Calculated properties

Compound & Symmetry & Functional & Result \\
\hline
La$_8$Ga$_2$Sn & C2/m & r²SCAN & ε$_2$^inter(3 eV) 11; ε$_2$^inter(5 eV) 5.5 \\
Ca3La3Ni4 & Amm2 & r²SCAN & ε$_2$^inter(0.5 eV) 73; ε$_2$^inter(0.75 eV) 49; ε$_2$^inter(1 eV) 39; ε$_2$^inter(1.25 eV) 31; ε$_2$^inter(1.5 eV) 25; ε$_2$^inter(2 eV) 19 \\